formula & system & method & remark & ΔG⦵ at 25 °C [kJ/mol] \\
\hline
aqueous conversion of [Ce(C2O4)(H2O)6]⁺ (dodecahedral, doublet, ligand bound by 2 carboxyl O) to [Ce(C2O4)(H2O)5]⁺ (capped trigonal prismatic, doublet, ligand bound by 2 carboxyl O) & balanced by liquid water; ligand, in any protonation state: oxalate & r²SCAN-D4/SMD//B3LYP-D4 with no outer waters & not checked against measurements; Ce's f orbital was held fixed, which can move it by several kJ/mol & 5.2 \\
aqueous conversion of [Mo(OH)5(H2O)]⁻ (octahedral, triplet) to [Mo(OH)5]⁻ (trigonal bipyramidal, triplet) & equation balanced using liquid H2O & ωB97M-V/SMD//B3LYP-D4 with 12 explicit outer waters and a learned potential's vibrations & not checked against measurements; unsure by about 10 kJ/mol & 11.0 \\
aqueous conversion of [Hg(C3H4N2)(H2O)5]²⁺ (octahedral, singlet, ligand bound by 1 ring N, protonated at ring N) to [Hg(C3H4N2)(H2O)3]²⁺ (seesaw, singlet, ligand bound by 1 ring N, protonated at ring N) & balanced by liquid water; ligand, in any protonation state: imidazole & ωB97M-V/SMD//B3LYP-D4 with 12 explicit outer waters and a learned potential's vibrations & not checked against measurements; unsure by about 10 kJ/mol & 14.0 \\
aqueous conversion of [Ga(NH2OH)(OH)(H2O)4]²⁺ (octahedral, singlet, ligand bound by 1 O on N, protonated at amine N) to [Ga(NH2OH)(OH)(H2O)3]²⁺ (trigonal bipyramidal, singlet, ligand bound by 1 O on N, protonated at amine N) & balanced by liquid water; ligand, in any protonation state: hydroxylamine & r²SCAN-D4/SMD//B3LYP-D4 with no outer waters & not checked against measurements & 29.4 \\
aqueous conversion of [Ti(H2PO2)(OH)3(H2O)2] (distorted octahedral, singlet, ligand bound by 1 O) to [TiO(H2PO2)(OH)(H2O)2] (trigonal bipyramidal, singlet, ligand bound by 1 O) & balanced by liquid water; ligand, in any protonation state: hypophosphite & LC-ωPBE-D3(BJ)/SMD//B3LYP-D4 with no outer waters & not checked against measurements & 1.0 \\
the aqueous conversion of [In(C6H4O2)(OH)(H2O)3] (octahedral, singlet, ligand bound by 2 phenolic O) to [In(C6H4O2)(OH)(H2O)4] (pentagonal bipyramidal, singlet, ligand bound by 2 phenolic O) & balanced by liquid water; ligand, in any protonation state: catecholate & ωB97M-V/SMD//B3LYP-D4 with no outer waters & not checked against measurements & 21.4 \\
aqueous conversion of [NiCl(OH)(H2O)4] (octahedral, triplet) to [NiCl(OH)(H2O)3] (square pyramidal, triplet) & equation balanced using liquid H2O & r²SCAN-D4/SMD//B3LYP-D4 with no outer waters & not checked against measurements & 14.4 \\
aqueous conversion of [Co(NO3)2(H2O)3] (distorted pentagonal bipyramidal, quartet, ligand bound by 4 O) to [Co(NO3)2(H2O)3] (octahedral, quartet, ligand bound by 3 O) & ligand, in any protonation state: nitrate & r²SCAN-D4/SMD//B3LYP-D4 with no outer waters & not checked against measurements & 5.4 \\
aqueous conversion of [NbOCl(OH)4]²⁻ (distorted octahedral, singlet) to [NbO2Cl(OH)2]²⁻ (trigonal bipyramidal, singlet) & equation balanced using liquid H2O & PBE0-D3(BJ)/SMD//B3LYP-D4 with no outer waters & not checked against measurements & 3.6 \\
aqueous conversion of [Au(C2O4)(H2O)]⁻ (linear, singlet, ligand bound by 1 carboxyl O) to [Au(C2HO4)(OH)]⁻ (linear, singlet, ligand bound by 1 carboxyl O, protonated at carboxyl O) & balanced by liquid water; ligand, in any protonation state: oxalate & ωB97M-V/SMD//B3LYP-D4 with 12 explicit outer waters and a learned potential's vibrations & not checked against measurements; unsure by about 10 kJ/mol & 11.0 \\
aqueous conversion of [CoF4(H2O)2]⁻ (octahedral, singlet) to [CoF4(H2O)2]⁻ (octahedral, quintet) & - & r²SCAN-D4/SMD//B3LYP-D4 with no outer waters & not checked against measurements & -20.7 \\
aqueous conversion of [Ti(C4H3O6)(OH)2(H2O)]⁻ (octahedral, singlet, ligand bound by 1 alcohol O and 2 carboxyl O, protonated at alcohol O) to [Ti(C4H3O6)(OH)2(H2O)2]⁻ (octahedral, singlet, ligand bound by 1 alcohol O and 1 carboxyl O, protonated at alcohol O) & balanced by liquid water; ligand, in any protonation state: L-tartrate & ωB97M-V/SMD//B3LYP-D4 with 12 explicit outer waters and a learned potential's vibrations & not checked against measurements; unsure by about 10 kJ/mol & 14.0 \\
aqueous conversion of [Fe(NO3)2(H2O)4]⁺ (octahedral, sextet, ligand bound by 2 O) to [Fe(NO3)2(H2O)3]⁺ (pentagonal bipyramidal, sextet, ligand bound by 4 O) & balanced by liquid water; ligand, in any protonation state: nitrate & ωB97M-V/SMD//B3LYP-D4 with no outer waters & not checked against measurements & -21.0 \\
the aqueous conversion of [Hf(NO3)(OH)3(H2O)3] (capped octahedral, singlet, ligand bound by 1 O) to [Hf(NO3)(OH)3(H2O)2] (octahedral, singlet, ligand bound by 1 O) & balanced by liquid water; ligand, in any protonation state: nitrate & r²SCAN-D4/SMD//B3LYP-D4 with no outer waters & not checked against measurements & -17.5 \\
aqueous conversion of [MoO3(C2H5O2)]⁻ (tetrahedral, singlet, ligand bound by 1 alcohol O, protonated at alcohol O) to [MoO2(C2H4O2)(OH)]⁻ (trigonal bipyramidal, singlet, ligand bound by 2 alcohol O) & balanced by liquid water; ligand, in any protonation state: ethylene glycol & LC-ωPBE-D3(BJ)/SMD//B3LYP-D4 with no outer waters & not checked against measurements & 7.7 \\
aqueous conversion of [In(C2H8N2)(OH)(H2O)3]²⁺ (octahedral, singlet, ligand bound by 2 amine N) to [In(C2H8N2)(OH)(H2O)2]²⁺ (trigonal bipyramidal, singlet, ligand bound by 2 amine N) & balanced by liquid water; ligand, in any protonation state: ethylenediamine & r²SCAN-D4/SMD//B3LYP-D4 with no outer waters & not checked against measurements & 24.1 \\
aqueous conversion of [La(OH)2(H2O)5]⁺ (distorted pentagonal bipyramidal, singlet) to [La(OH)2(H2O)4]⁺ (octahedral, singlet) & equation balanced using liquid H2O & r²SCAN-D4/SMD//B3LYP-D4 with no outer waters & not checked against measurements & -0.9 \\
aqueous conversion of [MoO2(OH)(H2O)3]⁺ (distorted octahedral, singlet) to [MoO2(OH)(H2O)2]⁺ (trigonal bipyramidal, singlet) & equation balanced using liquid H2O & PBE0-D3(BJ)/SMD//B3LYP-D4 with no outer waters & not checked against measurements & 16.9 \\
aqueous conversion of [In(C3H6NO3)(H2O)4]²⁺ (octahedral, singlet, ligand bound by 1 amine N and 1 carboxyl O, protonated at alcohol O) to [In(C3H7NO3)(OH)(H2O)4]²⁺ (octahedral, singlet, ligand bound by 1 carboxyl O, protonated at alcohol O and amine N) & balanced by liquid water; ligand, in any protonation state: L-serinate & PBE0-D3(BJ)/SMD//B3LYP-D4 with no outer waters & not checked against measurements & 13.4 \\
aqueous conversion of [Hf(C4H3O6)(OH)3(H2O)]²⁻ (octahedral, singlet, ligand bound by 1 alcohol O and 1 carboxyl O, protonated at alcohol O) to [Hf(C4H3O6)(OH)3]²⁻ (octahedral, singlet, ligand bound by 1 alcohol O and 2 carboxyl O, protonated at alcohol O) & balanced by liquid water; ligand, in any protonation state: L-tartrate & ωB97M-V/SMD//B3LYP-D4 with 12 explicit outer waters and a learned potential's vibrations & not checked against measurements; unsure by about 10 kJ/mol & 8.0 \\
the aqueous conversion of [Ce(C3H3O4)(OH)(H2O)6]²⁺ (square antiprismatic, singlet, ligand bound by 1 carboxyl O, protonated at carboxyl O) to [Ce(C3H3O4)(OH)(H2O)6]²⁺ (tricapped trigonal prismatic, singlet, ligand bound by 2 carboxyl O, protonated at carboxyl O) & ligand, in any protonation state: malonate & ωB97M-V/SMD//B3LYP-D4 with no outer waters & not checked against measurements & 0.8 \\
aqueous conversion of [Fe(CH3N5)2(OH)2(H2O)2]⁺ (distorted octahedral, sextet, ligand bound by 2 ring N, protonated at ring N ×2) to [Fe(CH3N5)2(OH)2(H2O)]⁺ (trigonal bipyramidal, sextet, ligand bound by 2 ring N, protonated at ring N ×2) & balanced by liquid water; ligand, in any protonation state: 5-aminotetrazolate & LC-ωPBE-D3(BJ)/SMD//B3LYP-D4 with no outer waters & not checked against measurements & 3.7 \\
aqueous conversion of [Fe(C2H7O7P2)(OH)(H2O)4]⁺ (octahedral, sextet, ligand bound by 1 phosphoryl O, protonated at alcohol O and phosphoryl O ×3) to [Fe(C2H6O7P2)(H2O)4]⁺ (octahedral, sextet, ligand bound by 2 phosphoryl O, protonated at alcohol O and phosphoryl O ×2) & balanced by liquid water; ligand, in any protonation state: 1-hydroxyethane-1,1-diphosphonate & PBE0-D3(BJ)/SMD//B3LYP-D4 with no outer waters & not checked against measurements & -15.0 \\
aqueous conversion of [Sc(C3H2O4)(H2O)4]⁺ (octahedral, singlet, ligand bound by 2 carboxyl O) to [Sc(C3H2O4)(H2O)5]⁺ (capped trigonal prismatic, singlet, ligand bound by 2 carboxyl O) & balanced by liquid water; ligand, in any protonation state: malonate & ωB97M-V/SMD//B3LYP-D4 with 12 explicit outer waters and a learned potential's vibrations & not checked against measurements; unsure by about 10 kJ/mol & 13.0 \\
aqueous conversion of [Zr(C2H4NO2)2(OH)2(H2O)2] (dodecahedral, singlet, ligand bound by 2 amine N and 2 carboxyl O) to [Zr(C2H4NO2)(C2H5NO2)(OH)3] (octahedral, singlet, ligand bound by 1 amine N and 2 carboxyl O, protonated at amine N) & balanced by liquid water; ligand, in any protonation state: glycinate & ωB97M-V/SMD//B3LYP-D4 with 12 explicit outer waters and a learned potential's vibrations & not checked against measurements; unsure by about 10 kJ/mol & 13.0 \\
aqueous conversion of [In(CH4N2S)(H2O)5]³⁺ (octahedral, singlet, ligand bound by 1 S) to [In(CH4N2S)(H2O)6]³⁺ (pentagonal bipyramidal, singlet, ligand bound by 1 S) & balanced by liquid water; ligand, in any protonation state: thiourea & PBE0-D3(BJ)/SMD//B3LYP-D4 with no outer waters & not checked against measurements & 23.4 \\
aqueous conversion of [Cu(CHN4)(H2O)4]⁺ (square pyramidal, doublet, ligand bound by 1 ring N) to [Cu(CHN4)(H2O)5]⁺ (octahedral, doublet, ligand bound by 1 ring N) & balanced by liquid water; ligand, in any protonation state: tetrazolate & PBE0-D3(BJ)/SMD//B3LYP-D4 with no outer waters & not checked against measurements & 5.9 \\
aqueous conversion of [MoO3(C2H4NO2)]⁻ (trigonal bipyramidal, singlet, ligand bound by 1 O on N and 1 carbonyl O, protonated at amide N) to [MoO3(C2H4NO2)(H2O)]⁻ (octahedral, singlet, ligand bound by 1 O on N and 1 carbonyl O, protonated at amide N) & balanced by liquid water; ligand, in any protonation state: acetohydroxamate & ωB97M-V/SMD//B3LYP-D4 with 12 explicit outer waters and a learned potential's vibrations & not checked against measurements; unsure by about 10 kJ/mol & 9.0 \\
the aqueous conversion of [Co(C4H4O6)(H2O)3] (octahedral, quartet, ligand bound by 1 alcohol OH and 2 carboxyl O, protonated at alcohol O and coordinated alcohol O) to [Co(C4H4O6)(H2O)4] (octahedral, quartet, ligand bound by 2 carboxyl O, protonated at alcohol O ×2) & balanced by liquid water; ligand, in any protonation state: L-tartrate & ωB97M-V/SMD//B3LYP-D4 with no outer waters & not checked against measurements & 7.3 \\
aqueous conversion of [Ga(C2H7NO)(C2H8NO)(OH)(H2O)2]³⁺ (octahedral, singlet, ligand bound by 2 alcohol OH and 1 amine N, protonated at amine N and coordinated alcohol O ×2) to [Ga(C2H8NO)2(OH)2(H2O)2]³⁺ (octahedral, singlet, ligand bound by 2 alcohol OH, protonated at amine N ×2 and coordinated alcohol O ×2) & balanced by liquid water; ligand, in any protonation state: ethanolamine & PBE0-D3(BJ)/SMD//B3LYP-D4 with no outer waters & not checked against measurements & 24.8 \\
the aqueous conversion of [Hg(NH2OH)(H2O)5]²⁺ (distorted octahedral, singlet, ligand bound by 1 amine N, protonated at O on N) to [Hg(NH2OH)(H2O)4]²⁺ (trigonal bipyramidal, singlet, ligand bound by 1 amine N, protonated at O on N) & balanced by liquid water; ligand, in any protonation state: hydroxylamine & LC-ωPBE-D3(BJ)/SMD//B3LYP-D4 with no outer waters & not checked against measurements & 2.1 \\
aqueous conversion of [Zr(C2O4)(H2O)6]²⁺ (dodecahedral, singlet, ligand bound by 2 carboxyl O) to [Zr(C2O4)(H2O)7]²⁺ (capped square antiprismatic, singlet, ligand bound by 2 carboxyl O) & balanced by liquid water; ligand, in any protonation state: oxalate & r²SCAN-D4/SMD//B3LYP-D4 with no outer waters & not checked against measurements & 30.6 \\